Calculated properties

formula  space group  system  functional  remark  net spin moment of the cell [μB]  largest spin moment on one atom [μB]
Tl4SiS4  Cc  Hg substituting for Tl (site 1 of 4), 1 in 16  r²SCAN  -  1  0.207
Li2SnI4  P-1, #2  neutral point defect V_I (5-fold site), supercell size: 35 atoms  PBEsol  -  1  0.236
BaSr3S4  Cmmm, #65  neutral point defect V_S (next to 2 Ba and 4 Sr), supercell size: 48 atoms  PBEsol  doubtful: the moment doesn't fit the electron count, so bands are partly filled on this k-mesh  0.862  0.023
willemite-II silicon nitride  -  point defect C_N, 1 of 16 replaced  mBJ  -  1  0.411